Computed values

Compound  Symmetry  Case  Theory  Result
tetragonal HfZrSi2O8  I-4  -2.4% biaxial strain in the (001) plane  PET-OMat-S (machine-learned potential)  atomic volume 9.7 Å³ per atom
tetragonal VMn2  I4/mmm  -  LDA  DOS within ~0.2 eV of EF 1.118 states/eV per atom; mean Fermi velocity ⟨vF⟩ 3.287 10⁵ m/s